Computed values

Compound, Space group, experiment, Functional, Calculated band gap [eV]
FeKO7P2, "P21/c, no. 14", -, r2SCAN+U, 2.88
Mg8Hg7RuSe8S7Cl, Cm, -, HSE06, 0.17
As2BaO8Sr2, "R-3m, no. 166", -, r2SCAN, 4.98
BaO3Ti, "Amm2, no. 38", BaO3Ti (P4mm): band gap 3.3 eV (n-type), HSE06, 3.75
Ag3Sb, "Pmmn, no. 59", "Ag3Sb (phase not stated): band gap 0 eV (metallic, no gap)", r2SCAN, 0.00
Al8As16GaIn7, "P-4, no. 81", -, HSE06, 1.63
CsFeGe2O6, "I41/a, no. 88", -, r2SCAN+U, 3.63
BiBr6Cl18I9Sb2, "P-1, no. 2", -, HSE06, 0.06
Ca3BeV12O32, P1, -, HSE06, 2.51
Si9Tl, "R-3m, no. 166", -, r2SCAN+rVV10, 0.00
MgO10Si4Sr, "P4/ncc, no. 130", -, HSE06, 6.29
AcLaN2, "Pna21, no. 33", -, HSE06, 1.45
double perovskite AlO6Sr2Ta, -, -, HSE06, 5.28
BaSeSnTe, "P4/nmm, no. 129", -, HSE06, 1.06
PbMg2O4, Fd-3m, -, HSE06, 2.12
FGe7O15Sb, "P1, no. 1", -, HSE06, 4.49
W4B7N7S8, P-6, -, HSE06, 1.49
Cu3Mn2O6Ta, "C2/m, no. 12", -, HSE06, 2.89
Bi2C4O6, "C2/m, no. 12", -, an optimally tuned hybrid with spin-orbit coupling, 3.85
chalcopyrite As2BeSi, -, -, HSE06, 1.64
Gd8O24V7, "P-1, no. 2", -, HSE06, 1.72
Na2O3Zr, "Fddd, no. 70", -, HSE06, 6.10
Al2BaGa3La2, "R-3m, no. 166", -, r2SCAN+rVV10, 0.00
TeSe4, Cc, "TeSe4 (amorphous): optical gap 1.48 eV (film, 298 K, Tauc plot)", HSE06, 1.23